Crystal & System & Method & Remark & E$_{t}$ − E$_{v}$ (+2/+1), Si$_{0.5}$Ge$_{0.5}$ [eV] & E$_{t}$ − E$_{v}$ (+1/0), Si$_{0.5}$Ge$_{0.5}$ [eV] \\
\hline
Ge dangling bond (backed by two Si and one Ge) with added NH2 near the interface of SiO2 on relaxed Si0.5Ge0.5(001) & at a depth of 0.9 Å in the Si$_{0.5}$Ge$_{0.5}$ from interface 1 & r2SCAN & one site in one model; one charge is only metastable; a lower structure may be missing; the passivant also bonds to other atoms; its rebonding leaves an atom further out short of a bond; the same calculation in HSE06 missed its lab check & -0.27 & -0.26 \\